Simulation summary

| Compound | System | Functional | Remark | net number of Mo atoms deposited per unit area per cycle at 100 °C [atoms/nm²] | net number of Mo atoms deposited per unit area per cycle at 200 °C [atoms/nm²] |
|---|---|---|---|---|---|
| AB-type thermal ALD of Mo on the Mo(110) surface (A = MoO2(acac)2, B = B2H6) | doses: 10 Pa for 2 s then 100 Pa for 10 s, with 5 s purges, acac: acetylacetonate | a mean-field microkinetic model on optB88-vdW//rev-vdW-DF2 (worse than guessing on published processes) | this model missed its lab check; the model has no sink for the precursor's carbon, so any that stays limits growth; no growth of Mo, with solid B6O favoured; that may be false, as this functional puts deposition too far uphill | 0.00 | 0.00 |